Simulation summary

clean (100) surface of TiN, surface Ti atom (bonded to 5 N, and to Cl of the adsorbate; level with the adsorbate-free surface's top heavy atom; one of 4 alike) beside intact adsorbed SnCl4, θ = 0.86 nm⁻² / RPBE ΔSCF on r2SCAN+rVV10 geometries (remark: its lab check passed, but had no case like this; its calibration, in a metal, may not carry over) / Ti 2p3/2 core-level binding energy (CLBE, Fermi-level reference, aligned to one measured peak): 454.99 eV
bare anatase TiO2(101), surface Ti atom (bonded to H and 5 O; 0.7 Å below the adsorbate-free surface's top heavy atom) beside the adsorbed product of the step SiH3* → SiH2* + H* (earlier: SiH3(NiPr2) dissociates at its bond to NiPr2), coverage 0.86 per nm² / HSE06 ΔSCF on r2SCAN+rVV10 geometries (remark: its lab check passed, but had no case like this; its calibration, in a metal, may not carry over; the product may have lower forms; less sure, as electrons probably drifted into a level that the hole pulls down; less sure for a transition metal in a compound) / Ti 2p3/2 binding energy (referenced to the vacuum level of the adsorbate-free surface, calibrated to one measured line): 462.79 eV